Computed values

AuP10 (P-1) / HSE06 / calculated layer band gap 1.67 eV
germanium antimonide (#12) / HSE06 / calculated layer band gap 1.74 eV